Computed values

AuPClF3 (space group P2_1/m) | r2SCAN+rVV10 | enthalpy of formation: -1.90 eV/atom
Mg4N2Te (space group Fd-3m) | DFT (PBE) | enthalpy of formation: -0.64 eV/atom